First-principles data

Calculations on rhombohedral Ra2AcSbO6 [R-3, rhombohedral] with r2SCANh yield a volume per atom of 17.2 Å^3/atom.
With r²SCAN, we obtain for monoclinic CuIrTeSe3 [P2_1, monoclinic] a volume per atom of 20.0 Å^3/atom.